crystal	symmetry	case	functional	remark	result
MoHfCN (112̄0) surface	P3m1, No. 156	4.5-Å-thick slab	DFT (PBE)	-	density of states within about 0.2 eV of the Fermi energy 0.758 states/eV per atom
hexagonal WO₃ (112̄0) surface	P6/mmm, No. 191	8.7-Å-thick slab	DFT (r2SCAN)	-	E_vac − E_VBM 7.17 eV
Nb₂Ta₃C₅ (010) surface	Immm, No. 71	6.7-Å-thick slab	DFT (PBEsol)	-	density of states within about 0.2 eV of the Fermi energy 0.325 states/eV per atom
MnCrAs₂	Pmc2₁, No. 26	-	DFT (LDA)	-	highest spin magnetic moment among all atomic sites 2.211 Bohr magnetons
Ba2PbAs2	Cmc21	(100) surface, 8.9 Å film	DFT (PBEsol)	-	electron affinity χ 2.32 eV
CuAl₂	-	slab model of the (110) surface, approximately 12 Å thick, with In on the outermost Al sites	revPBE	-	density of states within about 0.2 eV of the Fermi energy 0.338 states/eV per atom
MgKAs	Pmmn, No. 59	biaxially strained by -3% in the ordered crystal's own (100) plane	PBE0	-	calculated largest energy gap near the Fermi level 2.597 eV; calculated E_gap (HOMO-LUMO) 2.597 eV
Ga₃As₂Sb	P3m1, No. 156	neutral antisite antimony on the arsenic sublattice (SbAs) (site 2 of 4), 36-atom supercell, referenced to the pure elements	DFT (LDA)	doubtful: it includes the strain energy of another functional's geometry	ΔEf 0.10 eV
NiPtCoRu (110) surface	P4mm, No. 99	5.6-Å-thick slab	DFT (r2SCAN)	doubtful	net magnetization 1.02 μB per atom
CdGeO₃ (112̄0) surface	R3̄c, No. 167	7.9-Å-thick slab	DFT (r2SCAN)	-	calculated minimum vertical band gap 1.498 eV
FeB-type LaSi	Pnma	-	DFT (LDA)	-	density of states within about 0.4 eV of the Fermi energy 0.777 states/eV per atom
CuPt-ordered Ga2PAs	R3m	(11-20) surface, 6.0 Å film	PBE+D3(BJ)	-	electron affinity χ 4.78 eV